r2SCAN run on Sc3AlN2 (space group #194), O on the N site, on 1 of 16 sublattice sites finished: a-axis length = 3.196 Å, c lattice constant = 19.65 Å, average of the 6 shortest interatomic distances from the doping site = 2.258 Å, relative change in mean atomic volume = -0.262 %
r2SCAN run on CaMnRuSi2 (space group #119), Ge on the Si site, on 1 of 10 sublattice sites finished: a-axis length = 4.010 Å, c lattice constant = 10.47 Å, average of the 5 shortest interatomic distances from the doping site = 2.491 Å, relative change in mean atomic volume = 0.671 %
r2SCAN run on Fe2PtPdNi2 (space group #123) finished: a-axis length = 2.662 Å, c lattice constant = 10.78 Å, density ρ = 11.53 g/cc, mean nearest-neighbor separation = 2.546 Å, shortest interatomic contact = 2.493 Å
r2SCAN run on zinc-blende indium(III) antimonide, Zr on the In site, on 1 of 16 sublattice sites finished: a-axis length = 6.572 Å, average of the 4 shortest interatomic distances from the doping site = 2.837 Å, relative change in mean atomic volume = 0.706 %
r2SCAN run on NbRhPtPd (space group #119), Ir on the Rh site, 20% Ir doping finished: a-axis length = 3.945 Å, c lattice constant = 7.801 Å, average of the 12 shortest interatomic distances from the doping site = 2.779 Å, relative change in mean atomic volume = 0.160 %
r2SCAN run on Pt12AuSb3 (space group #123) finished: a-axis length = 4.031 Å, c lattice constant = 16.22 Å
r2SCAN run on La4Ga3Sn (space group Pmm2), Zn substituting for Ga (site 1 of 3), 1 in 12 finished: a-axis length = 4.311 Å, lattice constant b = 4.672 Å, c lattice constant = 11.62 Å, average of the 2 shortest interatomic distances from the doping site = 2.656 Å, relative change in mean atomic volume = -0.131 %
r2SCAN run on Cd4MnS4Se (space group #82), P on the S site, 8.33% P doping finished: a-axis length = 9.264 Å, c lattice constant = 5.857 Å, average of the 4 shortest interatomic distances from the doping site = 2.476 Å, relative change in mean atomic volume = -0.420 %
r2SCAN run on Pt7Sb (space group Fm-3m), In substituting for Sb, 12.5% In finished: a-axis length = 7.987 Å, average of the 12 shortest interatomic distances from the doping site = 2.823 Å, relative change in mean atomic volume = -0.106 %
PBEsol run on CrPt4 (space group #12), Au on the Pt site (site 1 of 2), on 1 of 24 sublattice sites finished: a-axis length = 8.675 Å, lattice constant b = 3.869 Å, c lattice constant = 6.131 Å, average of the 12 shortest interatomic distances from the doping site = 2.768 Å, relative change in mean atomic volume = 0.528 %
PBEsol run on TbFe2Si2 (space group I4/mmm), Ge substituting for Si, 1 in 10 (remark: not the ground state) finished: a-axis length = 3.911 Å, c lattice constant = 9.437 Å, average of the 5 shortest interatomic distances from the doping site = 2.346 Å, relative change in mean atomic volume = 0.710 %
r2SCAN run on MgLaY (space group I4mm), Ca substituting for Mg, 1 in 9 finished: a-axis length = 3.869 Å, c lattice constant = 12.93 Å, average of the 12 shortest interatomic distances from the doping site = 3.669 Å, relative change in mean atomic volume = 1.648 %
r2SCAN run on TaV2Fe3 (space group #123) finished: a-axis length = 2.810 Å, c lattice constant = 9.338 Å
r2SCAN run on Ta5C2N3 (space group #8) finished: a-axis length = 7.714 Å, lattice constant b = 2.982 Å, c lattice constant = 10.04 Å
r2SCAN run on A15 Mo3Al (space group #223), Co on the Mo site, 8.33% Co doping finished: a-axis length = 4.917 Å, average of the 14 shortest interatomic distances from the doping site = 2.848 Å, relative change in mean atomic volume = -1.765 %
r2SCAN run on YbAgGe (space group #189) (remark: doubtful) finished: a-axis length = 7.113 Å, c lattice constant = 4.231 Å; vs lab value: a = 7.05, c = 4.14 Å (ZrNiAl type, 298 K)
r2SCAN run on roquesite (copper indium sulfide), Tl on the In site, 10% Tl doping finished: a-axis length = 5.532 Å, c lattice constant = 11.15 Å, average of the 4 shortest interatomic distances from the doping site = 2.583 Å, relative change in mean atomic volume = 0.531 %
r2SCAN run on Na2NiFeF7 weberite, In on the Ni site, on 1 of 4 sublattice sites (remark: not the ground state) finished: a-axis length = 7.323 Å, lattice constant b = 10.35 Å, c lattice constant = 7.437 Å, average of the 6 shortest interatomic distances from the doping site = 2.054 Å, relative change in mean atomic volume = 2.815 %
r2SCAN run on ScAl2Si (space group #119) finished: a-axis length = 3.888 Å, c lattice constant = 8.668 Å, density ρ = 3.220 g/cc, mean nearest-neighbor separation = 2.749 Å, shortest interatomic contact = 2.749 Å
r2SCAN run on Ru2IrO6 (space group P-3m1) finished: a-axis length = 3.445 Å, c lattice constant = 8.263 Å, density ρ = 9.587 g/cc, mean nearest-neighbor separation = 2.070 Å, shortest interatomic contact = 2.058 Å
r2SCAN run on Ca4Mg3 (space group #148) finished: a-axis length = 15.09 Å, c lattice constant = 7.006 Å
r2SCAN run on Sr2MgAg3Bi4 (space group P-4m2) finished: a-axis length = 4.851 Å, c lattice constant = 12.30 Å
r2SCAN run on Ta3NbV (space group #12), W on the Ta site (next to 2 Nb, 8 Ta and 4 V), 8.33% W doping finished: a-axis length = 13.35 Å, lattice constant b = 4.573 Å, c lattice constant = 5.628 Å, average of the 14 shortest interatomic distances from the doping site = 2.965 Å, relative change in mean atomic volume = -0.686 %
r2SCAN run on YGaN2 (space group P3m1), Ti substituting for Y, 1 in 9 finished: a-axis length = 3.542 Å, c lattice constant = 5.350 Å, average of the 4 shortest interatomic distances from the doping site = 1.934 Å, relative change in mean atomic volume = -2.117 %
r2SCAN run on ZnInPS (space group #160), Ag on the Zn site, on 1 of 7 sublattice sites finished: a-axis length = 4.024 Å, c lattice constant = 19.72 Å, average of the 4 shortest interatomic distances from the doping site = 2.563 Å, relative change in mean atomic volume = 0.500 %
r2SCAN run on NaBaCoH6 (space group F-43m), Ca substituting for Ba, 1 in 4 finished: a-axis length = 7.419 Å, average of the 12 shortest interatomic distances from the doping site = 2.499 Å, relative change in mean atomic volume = -6.021 %
r²SCAN+D3(BJ) run on ZrPt2S2Se4 (space group #8), Sb on the S site (next to 1 Pt and 2 Zr), 25% Sb doping finished: a-axis length = 18.73 Å, lattice constant b = 3.673 Å, c lattice constant = 5.782 Å, average of the 3 shortest interatomic distances from the doping site = 2.868 Å, relative change in mean atomic volume = 1.076 %
r2SCAN run on Sc5Pd4Au (space group #123) finished: a-axis length = 3.287 Å, c lattice constant = 16.84 Å
r2SCAN run on PdAu (space group #12) finished: a-axis length = 9.409 Å, lattice constant b = 2.869 Å, c lattice constant = 4.879 Å
r2SCAN run on TiS2 (titanium(IV) sulfide) (space group #141), Al on the Ti site, on 1 of 8 sublattice sites finished: a-axis length = 6.927 Å, c lattice constant = 9.825 Å, average of the 6 shortest interatomic distances from the doping site = 2.419 Å, relative change in mean atomic volume = -0.147 %
r2SCAN run on Hf4InGaN2 (space group #187) finished: a-axis length = 3.221 Å, c lattice constant = 14.30 Å, density ρ = 11.98 g/cc, mean nearest-neighbor separation = 2.426 Å, shortest interatomic contact = 2.243 Å
r2SCAN run on ZrP (zirconium monophosphide) (space group #160) finished: a-axis length = 3.678 Å, c lattice constant = 19.17 Å